First-principles data

| formula | space group | theory | electron effective mass [m_e] |
|---|---|---|---|
| FrMgPO4·6H2O | F-43m | r²SCAN | 0.48 |
| Sr4CrTaO8 | Cmmm | r²SCAN+U | 1.50 |